Computed values

gaseous CH2Ph, name: benzyl radical
functional: binary-encounter-Bethe (BEB) theory on G0W0 levels//ωB97X-D3(BJ)
remark: this method missed its lab check
peak total electron-impact ionization cross section: 17.0 Å²

Si dangling bond back-bonded to three Si atoms near the HfSiO4/Si(001) interface, 0.5 Å into the Si from interface 2, the lower (001) face of Si against HfSiO4, total charge 0, reaction: Si• + HF → Si-F + H
functional: LC-ωPBE + transition-state theory with a kT/h prefactor
remark: one path at one site in one model; the released atom ends up bonded, not free; not checked against measurements
log10 of the zero-point-corrected forward rate per second (at 125 °C): -5.7
log10 of the zero-point-corrected forward rate per second (at 400 °C): 2.1
log10 of the zero-point-corrected reverse rate per second (at 125 °C): -9.6
log10 of the zero-point-corrected reverse rate per second (at 400 °C): -0.2

OH-terminated α-cristobalite SiO2(101) with 4.9 single Si-OH groups per nm², band of the Si-O stretch of O bonded to Mg and Si (the lower in wavenumber of 2 such; one mode per cell) at the reacting site before the step Mg-O-H* + HfCl4 → Mg-O-HfCl3* + HCl (earlier: MgCp2 binds at O-H and loses Cp as CpH, then H2O replaces the grafted group's Cp with OH, releasing CpH), A_cell = 1.6 nm²
functional: rev-vdW-DF2
remark: such values missed their lab check in r2SCAN+rVV10; other bonds also changed, which the equation doesn't show
harmonic wavenumber: 1018 cm-1

amorphous Ga-Zn oxide (Ga:Zn = 1:2), O atom (bonded to 1 Ga and 2 Zn; 2.79 Å from the defect) at an O vacancy holding one H (charge +1; as H on metal; the missing O was bonded to 1 Ga and 2 Zn; nearest metals Ga at 1.8 Å, Zn at 1.9 Å, Zn at 2.6 Å, Zn at 3.4 Å and Ga at 3.4 Å)
functional: DFT-r2SCAN
remark: not checked against measurements; a learned potential made the glass; without the cell's charged background, about 0.2 eV higher per unit of positive charge; with the core hole its sign may differ
initial-state O 1s binding-energy shift (relative to its element's mean in the defect-free film): -0.40 eV
initial-state O 1s binding-energy shift (relative to the same atom without the defect): 0.12 eV

bare copper (110) substrate, band of the symmetric C-H stretch of CH3 bonded to Si (3 modes per cell) at the reacting site after the step SiMe3(NMe2) → SiMe3* + NMe2*, A_cell = 1.1 nm²
functional: r2SCAN+rVV10
remark: such values missed their lab check in r2SCAN+rVV10; the product may have lower forms
harmonic wavenumber of the band's lowest mode: 2974 cm-1
harmonic wavenumber of the band's highest mode: 2982 cm-1

gaseous CrCl4, name: chromium tetrachloride
functional: binary-encounter-Bethe (BEB) theory on G0W0 levels//ωB97X-D3(BJ)
remark: not checked against measurements
peak total electron-impact ionization cross section: 16.4 Å²
electron energy at the peak of the ionization cross section: 74 eV

amorphous TiSi2O6, one Ar atom, at one cell's bottleneck, in a ring of 3 Ti, 3 Si and 6 O atoms, centred 2.11 Å from the nearest atom of the undisturbed glass, closest contact Ar to O 2.64 Å
functional: r2SCAN on r2SCAN+rVV10 geometries
remark: not checked against measurements; a learned potential made the glass
barrier to permeation (highest point of the easiest path through the glass, relative to the free gas): 1.73 eV
barrier to diffusion (highest point of the easiest path through the glass, relative to the lowest site): 1.81 eV

TaN (P-6m2), Be migration by the vacancy mechanism, on N's site, paired with a vacancy of N
functional: DFT-r2SCAN
remark: not checked against measurements; activation energies built on it missed their lab check
migration barrier (within the (001) plane): 3.87 eV
upper bound on the migration barrier (in all three dimensions): 5.90 eV
top of the highest hop in which the guest moves (above the lowest guest-vacancy pair): 0.85 eV